DFT results

compound, symmetry, case, functional, result
CsCl-type NiTi, -, 16 GPa, DFT-PBEsol, N(E) within ~0.2 eV of E_F 1.282 states/eV per atom; average band velocity magnitude at E_F 3.699 10⁵ m/s
MgLa₂PbO₆, "R3̄, rhombohedral", -, DFT-HSE06, heat of formation -2.62 eV/atom